stannite Ag₂ZnSiS₄ by PW91 → calculated Eg 1.18 eV [lab value: Ag2ZnSiS4 (monoclinic, Pc): band gap = 3.28 eV (direct)]
VCuI₂F (space group P2/m, monoclinic), in the unit cell of VCuBr₂F by r2SCAN (remark: doubtful) → calculated Eg 0.27 eV